Simulation summary

When Be on Si's site next to S on C's site in 4H-SiC (space group P63mc) (in its lowest form at each charge) is calculated with HSE06 (remark: not checked against measurements), the (+/0) CTL above the VBM is 0.09 eV, the shift per unit pressure of the (+1/0) defect level measured from the valence band edge, E_T − E_V is -4 meV/GPa and the rate of change with pressure of E_C − E_T for the (+1/0) level is 6 meV/GPa. We ran DD-PBE0 on r2SCAN geometries on an extra Al atom in amorphous As2Se3 (mean over cells' lowest sites) (remark: not checked against measurements; a learned potential made the glass; the guest binds to a flaw of the glass in some cells; a charge between them is left out, as it didn't stay on the guest) and found that its (3+/+) CTL above the VBM is 0.31 eV. When the Mn_Ga–Li_Ga pair in wurtzite GaN (charge-state-specific ground-state geometry) is calculated with r2SCAN (remark: not checked against measurements), the (0/-) CTL above the VBM is 1.23 eV, the shift per unit pressure of the (0/-1) defect level measured from the valence band edge, E_T − E_V is 8 meV/GPa and the rate of change with pressure of E_C − E_T for the (0/-1) level is 28 meV/GPa. When P substituting for S in an isolated 2H-WS2 monolayer biaxially compressed by 2% is calculated with r2SCAN+rVV10 (remark: depends on the cell's size; a carrier spreads over the cell; such values missed their lab check), the (0/-) CTL above the VBM is 0.52 eV, the (0/-) CTL below the CBM is 1.59 eV and the Fermi-level position of the 0/-1 charge-state transition, with the vacuum level as zero is -5.35 eV. We ran DD-PBE0 on r2SCAN geometries on indium interstitial in amorphous HfO2 (averaged over cells with only the lowest-energy site of each counted) (remark: not checked against measurements; a learned potential made the glass; charge or spin leaves the guest in some cells) and found that its (+/0) CTL above the VBM is 4.77 eV. We ran r2SCAN on Os on Sn's site in rutile SnO2 (space group P42/mnm) (in its lowest form at each charge) (remark: not checked against measurements) and found that its (2+/+) CTL above the VBM is 0.40 eV, its shift per unit pressure of the (+2/+1) defect level measured from the valence band edge, E_T − E_V is 4 meV/GPa and its rate of change with pressure of E_C − E_T for the (+2/+1) level is 50 meV/GPa. We ran HISS on the V_O–S_O pair in monoclinic HfO2 (space group #14) (3-fold Hf-coordinated O site (mean distance 2.08 Å) and 3-fold Hf-coordinated O site (mean distance 2.08 Å), total magnetic moment 1 μB for q = +3 and 0 μB for q = +2, metastable configuration for q = +3) (remark: it has rearranged away from the named sites; one charge is never the lowest (negative U); this method missed its lab check) and found that its (3+/2+) CTL above the VBM is 1.18 eV and its (3+/2+) CTL below the CBM is 5.40 eV. We ran r2SCAN with HSE06 band edges on the Be_C defect in orthorhombic Si2CN4 (space group #41) (remark: an unsure finite-size correction; the host's gap may be too narrow) and found that its (4+/3+) CTL above the VBM is 0.50 eV and its (4+/3+) CTL below the CBM is 5.27 eV. We ran r2SCAN on the Rh_i defect in α-Al2O3 (space group #167) (charge-state-specific ground-state geometry) (remark: not checked against measurements) and found that its (2+/+) CTL above the VBM is 3.13 eV, its shift per unit pressure of the (+2/+1) defect level measured from the valence band edge, E_T − E_V is 1 meV/GPa and its rate of change with pressure of E_C − E_T for the (+2/+1) level is 49 meV/GPa. We ran HSE06 on Ir on In's site in bixbyite In2O3 (space group Ia-3) (on the In site with 6 O neighbours at a mean 2.18 Å, net spin 2 μB at charge +2 and 1 μB at charge +1) and found that its (2+/+) CTL above the VBM is 1.16 eV and its (2+/+) CTL below the CBM is 1.44 eV. When the Nb_Ba defect in tetragonal BaTiO3 is calculated with HSE06 (remark: the perfect host is probably unstable at 0 K; less sure for a partly filled d or f shell; the host's gap is unsure), the (3+/2+) CTL above the VBM is 2.42 eV, the (3+/2+) CTL below the CBM is 0.93 eV, the (2+/+) CTL above the VBM is 3.28 eV and the (2+/+) CTL below the CBM is 0.06 eV. We ran DD-RSH-CAM on the Nb_Pb defect in rhombohedral Pb2ZrTiO6 (space group #160) (lattice site of multiplicity 3 and Wyckoff letter a, bonded to 9 O, bond lengths averaging 2.77 Å) (remark: less sure for a partly filled d or f shell) and found that its (0/-) CTL above the VBM is 4.02 eV and its (0/-) CTL below the CBM is 0.39 eV. We ran DD-r2SCAN on the Cd_Si defect in diamond cubic Si (net magnetization 3 μB (q = +1), 2 μB (q = 0)) (remark: the spin is unsure) and found that its (+/0) CTL above the VBM is 0.18 eV and its (+/0) CTL below the CBM is 0.97 eV. We ran HSE06 on the In_Ge–In_Ge pair in diamond-cubic Ge (space group #227) (net magnetization 0 μB (q = 0), 1 μB (q = -1)) (remark: the pair isn't bound at some charges) and found that its (0/-) CTL above the VBM is 0.29 eV and its (0/-) CTL below the CBM is 0.50 eV. When the W_In defect in ZB InP (net magnetization 2 μB (q = +1), 1 μB (q = 0)) is calculated with r2SCAN (remark: this method missed its lab check), the (+/0) CTL above the VBM is 0.98 eV and the (+/0) CTL below the CBM is 0.05 eV. We ran PBEsol on r2SCAN geometries on gold interstitial in amorphous La2O3 (averaged over cells with only the lowest-energy site of each counted) (remark: not checked against measurements; a learned potential made the glass) and found that its (+/-) CTL above the VBM is 1.77 eV. We ran r2SCAN+rVV10 with spin–orbit coupling on a vacancy of Sn beside an adatom of H in free-standing monolayer 1T-SnS2 (remark: such values missed their lab check) and found that its (+/0) CTL above the VBM is 1.35 eV, its (+/0) CTL below the CBM is 0.60 eV, its Fermi-level position of the +1/0 charge-state transition, with the vacuum level as zero is -5.76 eV, its (0/-) CTL above the VBM is 1.39 eV, its (0/-) CTL below the CBM is 0.56 eV and its Fermi-level position of the 0/-1 charge-state transition, with the vacuum level as zero is -5.72 eV. We ran r2SCAN with HSE06 band edges on the Sr_Ga defect in zincblende GaP (remark: this method missed its lab check) and found that its (0/-) CTL above the VBM is 0.81 eV and its (0/-) CTL below the CBM is 1.45 eV. We ran rev-vdW-DF2 on Ti_ad on free-standing puckered single-layer SnSe (remark: the same atoms are lower as another defect; an unsure charge correction; such values missed their lab check) and found that its (2+/+) CTL above the VBM is -0.01 eV, its (2+/+) CTL below the CBM is 1.03 eV and its Fermi-level position of the +2/+1 charge-state transition, with the vacuum level as zero is -4.55 eV. We ran DD-r2SCAN on the H_i–N_O pair in quartz (SiO2) (space group #154) (net magnetization 1 μB (q = +1), 0 μB (q = 0)) and found that its (+/0) CTL above the VBM is 2.96 eV and its (+/0) CTL below the CBM is 7.62 eV. When the Ni_i defect in rhombohedral Bi2Te3 is calculated with r2SCAN+rVV10 with HSE06 band edges (remark: a lower state may be missing; spin-orbit coupling matters here, and is left out; less sure for a partly filled d or f shell; a charge may not be stable; this method missed its lab check), the (2+/+) CTL above the VBM is 0.21 eV, the (2+/+) CTL below the CBM is 0.64 eV, the (+/0) CTL above the VBM is 0.45 eV and the (+/0) CTL below the CBM is 0.40 eV. When C on Zn's site in MgZnSe2 (space group P-4m2) (an ordered alloy) is calculated with DD-RSH-CAM, the (-/2-) CTL above the VBM is 3.43 eV and the (-/2-) CTL below the CBM is 0.32 eV. We ran HSE06 on the Zn_Ga–N_O pair in β-Ga2O3 (charge-state-specific ground-state geometry) (remark: the pair may not be bound; its two charges lie on unlike sites or axes; not checked against measurements) and found that its (0/-) CTL above the VBM is 2.20 eV, its shift per unit pressure of the (0/-1) defect level measured from the valence band edge, E_T − E_V is 1 meV/GPa and its rate of change with pressure of E_C − E_T for the (0/-1) level is 45 meV/GPa. When the C_i–Sn_C pair in cubic diamond (C) (charge-state-specific ground-state geometry) is calculated with DD-r2SCAN (remark: depends on the cell's size; the spin is unsure), the (+/0) CTL above the VBM is 1.15 eV, the shift per unit pressure of the (+1/0) defect level measured from the valence band edge, E_T − E_V is 4 meV/GPa and the rate of change with pressure of E_C − E_T for the (+1/0) level is 2 meV/GPa. When the Fe_i defect in α-quartz GeO2 (space group #152) is calculated with DD-RSH-CAM (remark: a lower state may be missing; less sure for a partly filled d or f shell; the host's gap may be too wide; this method missed its lab check), the (3+/2+) CTL above the VBM is 2.71 eV, the (3+/2+) CTL below the CBM is 5.67 eV, the (2+/0) CTL above the VBM is 6.35 eV, the (2+/0) CTL below the CBM is 2.02 eV, the (0/2-) CTL above the VBM is 7.56 eV and the (0/2-) CTL below the CBM is 0.81 eV. When the K_i defect in 3R-MoS2 is calculated with r2SCAN+rVV10 with HSE06 band edges + a hydrogenic model with r2SCAN's band mass (remark: a lower state may be missing), the (+/0) CTL above the VBM is 1.35 eV and the (+/0) CTL below the CBM is 0.08 eV. When the Zn_Ga–As_Ga pair in zincblende GaAs (space group #216) (charge-state-specific ground-state geometry) is calculated with r2SCAN, the (0/-) CTL above the VBM is 0.81 eV, the shift per unit pressure of the (0/-1) defect level measured from the valence band edge, E_T − E_V is 22 meV/GPa and the rate of change with pressure of E_C − E_T for the (0/-1) level is 88 meV/GPa. We ran r2SCAN+rVV10 with HSE06 band edges + a hydrogenic model with r2SCAN's band mass on the Ag_i defect in cubic In3AlAs4 (space group #215) (ordered alloy) (remark: a lower state may be missing; spin-orbit coupling matters here, and is left out; less sure for a partly filled d or f shell) and found that its (+/0) CTL above the VBM is 1.03 eV and its (+/0) CTL below the CBM is 0.00 eV. We ran r2SCAN on the Sb_Al defect in rhombohedral LaAlO3 (space group #167) (charge-state-specific ground-state geometry) (remark: not checked against measurements) and found that its (2+/0) CTL above the VBM is 3.65 eV. When Pt on Y's site in YAl3N4 (space group Cm) (an ordered alloy) is calculated with DD-RSH-CAM (remark: spin-orbit coupling matters here, and is left out; less sure for a partly filled d or f shell; a charge may not be stable; the carriers may be the host's own), the (3+/2+) CTL above the VBM is 0.12 eV and the (3+/2+) CTL below the CBM is 4.14 eV. We ran DD-r2SCAN on C on N's site next to a vacancy of Al in wurtzite AlN (space group P63mc) (net spin 1 μB at charge -1 and 0 μB at charge -2) (remark: one charge is never the lowest (negative U)) and found that its (-/2-) CTL above the VBM is 2.98 eV and its (-/2-) CTL below the CBM is 3.66 eV. We ran r2SCAN with HSE06 band edges on the Rh_Zr defect in HfZrO4 (space group #4) (ordered alloy) (remark: less sure for a partly filled d or f shell; the host's gap may be too narrow) and found that its (-/2-) CTL above the VBM is 3.60 eV, its (-/2-) CTL below the CBM is 2.11 eV, its (2-/3-) CTL above the VBM is 4.01 eV and its (2-/3-) CTL below the CBM is 1.70 eV.